Crystal & Symmetry & Theory & Remark & Result \\
\hline
ScAl4As5 & I-4 & revTPSS & doubtful & effective mass of electrons 0.55 mₑ \\
InZrCu$_{4}$ & F$\bar{4}$3m & r²SCAN & - & theoretical density 8.754 g/cm3; mean nearest-neighbor separation 2.628 Å; cell parameter a 7.042 Å; average nearest-neighbor distance at the 16-coordinate Zr site 2.951 Å \\
Sc$_{3}$AuIn$_{2}$ & P4/mmm & HSE & doubtful: it relaxed to a cell whose proportions differ from the given one's by over 8% & formation energy -0.62 eV atom⁻¹ \\
Ag$_{3}$Ga & Pm$\bar{3}$m & PBEsol+SOC & - & lowest optical phonon frequency at Γ (imaginary shown as negative) 92.15 cm-1 \\